Simulation summary

| Compound | Space group | Case | Functional | Computed smallest valence-to-conduction band gap at the same k-point [eV] |
|---|---|---|---|---|
| Mg5S4Te | I-4m2 | +0.75% biaxial strain in the (001) plane | PBEsol | 1.939 |